α-cristobalite SiO2(101) slab bearing 4.9 single silanols (≡Si-OH) per square nanometer of surface, band of the symmetric C-H stretch of CH3 bonded to O (3 modes per cell) at the reacting site before the step O-Hf(OMe)3* → O-HfH(OMe)2* + H2C=O (earlier: Hf(OMe)4 monomer binds at O-H and loses OMe as MeOH), cell area 1.6 nm²; GGA-PBEsol (remark: not checked against measurements); infrared intensity per cell for polarization perpendicular to the surface 100 km/mol